DFT results

monoclinic ZrO2 (P21/c), La on Zr's site next to La on Zr's site, charge -1, spin 1/2, about C1 symmetry, nucleus: O with 2 Zr at 2.09 to 2.15 Å and 2 La at 2.39 to 2.40 Å, 2.52 Å from the atom with the most spin / r2SCAN on HSE06 geometries (remark: this charge is never the stable one; the sign means little, as η is near 1) / quadrupolar coupling constant χ of oxygen-17: -1.32 MHz